Calculated properties

Within rev-vdW-DF2, the elementary step CH3C(CH)C(CH2)CH3* + O* → CH3C(C)C(CH2)CH3* + OH* on Ru(10-15) is found to have a r(C···H) of the scissile bond in the transition structure of 1.36 angstrom, a forming H-O bond distance at the TS of 1.33 angstrom, a modulus of the imaginary harmonic frequency of the transition structure on a rigid slab of 1458 1/cm, a net Bader charge of the adsorbate at the transition state of -1.34 e and a zero-point vibrational energy correction to the forward reaction barrier of -0.11 eV.